First-principles data

Within DD-RSH-CAM+SOC, Rb2CdF2Cl2 [I4/mmm] (at 3 GPa) is found to have a calculated smallest direct gap of 8.134 eV. RbAlTe2 [#15] was studied in HSE, where its calculated smallest direct gap equals 3.108 eV. Within PBE0, NaInI4 [#82] is found to have a calculated smallest direct gap of 4.581 eV. Within HSE12, ZnBr3 [#5] is found to have a calculated smallest direct gap of 4.115 eV, a hole mass (harmonic mean over directions) of 2.620 m_e, a shear modulus (Hill average) of 3.34 GPa, a Young's modulus (Hill average) of 7.89 GPa, a Poisson's ratio (Hill average) of 0.183 and a longitudinal speed of sound in a polycrystal of 1.575 km/s. Within DD-r²SCANH, Li2Mg2TlGaO6 [#5] is found to have a calculated smallest direct gap of 4.633 eV. Within B1WC, ordered Cd0.25Zn0.75S0.5Te0.5 [#160] is found to have a calculated smallest direct gap of 0.654 eV. Within HSE, Sr2AlTaO6 [#87] (in the Sr2AlBiO6 lattice) (remark: doubtful) is found to have a calculated smallest direct gap of 5.128 eV. AlBP2 [#160] (ε_[0001] = +2%, uniaxial) was studied in r²SCANh, where its calculated smallest direct gap equals 2.466 eV, its energy relative to the unstrained cell equals 5.383 meV/atom and its uniaxial stress, positive in tension equals 5.402 GPa. Tl3VO4 [#44] (ε_[100] = -0.75%, uniaxial) was studied in GW (G₀W₀@HSE06), where its calculated smallest direct gap equals 4.248 eV. Cs2HgIBr3 [#71] was studied in DFT-LDA, where its calculated smallest direct gap equals 1.740 eV. Within GGA-PBEsol, PbS2 [#227] is found to have a calculated smallest direct gap of 0.297 eV. Within TPSSh, MgZn3STe3 [R3m] is found to have a calculated smallest direct gap of 1.940 eV. WN2 [#187] (+2.4% (10-10) biaxial strain) was studied in N12-SX, where its calculated smallest direct gap equals 1.888 eV. KCaI2Br [P1] (+1% biaxial strain in the (001) plane) was studied in GW (G₀W₀@r²SCAN), where its calculated smallest direct gap equals 6.422 eV. Within HSE, monoclinic AlNbO4 is found to have a calculated smallest direct gap of 5.367 eV. MgBiSbF12 [P1] (-1.5% biaxial strain in the (001) plane) was studied in HSE12, where its calculated smallest direct gap equals 5.554 eV. ZrSi2C3 [#44] (ε_[010] = +3%, uniaxial) was studied in vdW-DF, where its calculated smallest direct gap equals 0.559 eV. Within GLLB-SC, SrB2C2 [#140] is found to have a calculated smallest direct gap of 1.570 eV. NaZn2GaO4 [#121] (+2% (110) biaxial strain, out-of-plane dimension fixed) was studied in GGA-PBEsol, where its calculated smallest direct gap equals 1.462 eV. Within HSE, LiAgIn2Te4 [#82] (in the LiAgGa2Te4 lattice) is found to have a calculated smallest direct gap of 1.932 eV. Within r²SCAN+rVV10, CuH4WNS4 [#82] is found to have a calculated smallest direct gap of 2.168 eV. Within HSE, BaCaAg2As2 [P-3m1] (+2% biaxial strain in the (11-20) plane, other dimensions held) is found to have a calculated smallest direct gap of 0.310 eV, an energy relative to the unstrained cell of 7.140 meV/atom and a mean in-plane stress, positive in tension of 2.177 GPa. Cs3NaMoWO8 [P3m1] (-1% biaxial strain in the (0001) plane) was studied in RS-DDH, where its calculated smallest direct gap equals 7.921 eV. Within r²SCAN, ordered Rb2Sr2As0.5P0.5Bi [#107] (in the Cs4Sr4AsPBi2 lattice) is found to have a calculated smallest direct gap of 1.054 eV. SrAg2PbCl6 [#148] (at 1.5 GPa) was studied in evGW0@r²SCAN, where its calculated smallest direct gap equals 5.585 eV. RbSbF6 [#225] was studied in DD-PBE0, where its calculated smallest direct gap equals 13.34 eV. SrBi2HfO6 [#146] was studied in HISS, where its calculated smallest direct gap equals 4.954 eV. Li2TlAsSe4 [#121] (in the Li2TlAsS4 lattice) was studied in r²SCAN+rVV10, where its calculated smallest direct gap equals 0.925 eV. Ga5AlAs6 [#21] was studied in HSE, where its calculated smallest direct gap equals 1.519 eV and its hole mass (harmonic mean over directions) equals 0.154 m_e. MgHfSiO5 [#15] was studied in GGA-PBEsol, where its calculated smallest direct gap equals 4.408 eV. Within HSE, ordered Cd0.25Hg0.25Zn0.5Te [#111] is found to have a calculated smallest direct gap of 1.266 eV and a hole mass (harmonic mean over directions) of 0.189 m_e. BiAsTe3 [#11] was studied in HSE, where its calculated smallest direct gap equals 1.152 eV.